Computed values

wurtzite aluminum nitride, H–Li complex (H_i–Li_Al), charge 0, Cs but nearly C3v symmetry, local vibrational mode: the only one, mainly a stretch of N-H by r²SCAN => proportion of the vibrational mode's kinetic energy localised on the hydrogen of the defect 0.94, modal KE fraction (N neighbour, 1.01 Å from defect H) 0.06, polar angle θ of the displacement relative to c (defect H) 3 degrees
an adatom of Ti on free-standing monolayer 1T-HfS2 by r2SCAN+rVV10 (remark: such values missed their lab check) => ε(2−/−) − Ev 1.97 eV, Ec − ε(2−/−) -0.34 eV, (-1/-2) charge transition level relative to the vacuum level -4.74 eV
one Na atom on free-standing monolayer 1H-TaS2 with O in place of one S of the upper face, where it lands from above, in a periodic sheet of 48 atoms by rev-vdW-DF2 => E_vac − EF on the atom's side 5.17 eV
amorphous In-Ga-Zn oxide (In:Ga:Zn = 5:1:3), O atom (neighbours Zn at 1.91 Å (which has 4 O), Zn at 2.00 Å (4 O), Zn at 2.03 Å (5 O), In at 2.12 Å (5 O)), defect-free, quenched sample 1 by HSE06 ΔSCF on r2SCAN geometries (remark: not checked against measurements; a learned potential made the glass) => O 1s XPS binding energy shift vs. the mean over O atoms in the defect-free film 0.12 eV
wurtzite ZnO with Mg on 16.7% of the cation sites, (0001) film at +1% biaxial strain, one quasi-random Zn40Mg8O48 cell, single domain by GGA-PBEsol (remark: not checked against measurements) => 33 component of the piezoelectric stress tensor e 1.46 C/m², 31 component of the piezoelectric stress tensor e -0.57 C/m², 15 component of the piezoelectric stress tensor e -0.44 C/m², effective thin-film piezoelectric coefficient e31,f -1.38 C/m²
tungsten disilicide (I4/mmm), C11b structure, (010)[100] shear, all other stress components relaxed by r²SCAN (remark: past the first instability in r2SCAN) => d_min(W–Si) at peak stress (neighbor pairs of the unstrained lattice) 2.45 Å, length of the longest original W–Si bond at the stress maximum 2.98 Å, smallest silicon–silicon separation at maximum stress between atoms that were neighbours at zero strain 2.45 Å, maximum Si-Si distance at maximum stress among pairs that are neighbors at zero strain 2.97 Å
(2×1)-reconstructed Si(100) carrying one H on every dimer atom, etch step H2O2(g) → H2O (near the surface, with no covalent bond to it) + O (on its neighbour Si and a further Si), with the surface's Si-Si parted (the first reaction of H2O2 near the Si-Si back bond of (*Si)2(*SiH)SiH), in-plane supercell area: 1.18 nm2 by HSE06-D3(BJ)//r2SCAN+rVV10 with a CCSD(T) cluster correction (remark: not checked against measurements) => ΔE_ads before reaction (negative if bound) -0.25 eV, energy of the product relative to the separated reactants -5.06 eV
OH-terminated amorphous Al2O3 (7.2 OH nm⁻²), WCl5 adsorbed on a full inhibitor layer of acetic acid (bound by AcOH + OH* → C2H3O2* + H2O; 5.4 per nm²), 1.11 nm² supercell, gas pressure 10 Pa by transition-state theory on HSE06-D3(BJ)//r2SCAN+rVV10 (remark: not checked against measurements; one patch of a glass that a learned potential made; the reference layer relaxed to a lower form; the slab has a lower form; with estimated vibrations) => log10 of the equilibrium fractional coverage of the molecular (non-dissociated) precursor state at 400 °C, ignoring its reactions -4.6